Calculated properties

We ran r2SCAN on orthorhombic Bi3 Fe1 O7 [C2221] and found that its TDDFT absorption depth at 30.4 nm is 14.7 nm, its TDDFT absorption depth at 58.4 nm is 11.1 nm, its 30.4 nm reflectivity calculated with time-dependent DFT is 0.71 % and its 58.4 nm reflectivity calculated with time-dependent DFT is 7.6 %.

When rhombohedral Li1 S2 Sc1 [R-3m] is calculated with r2SCAN, the TDDFT absorption depth at 30.4 nm is 21.1 nm, the TDDFT absorption depth at 58.4 nm is 16.9 nm, the 30.4 nm reflectivity calculated with time-dependent DFT is 0.50 % and the 58.4 nm reflectivity calculated with time-dependent DFT is 10.9 %.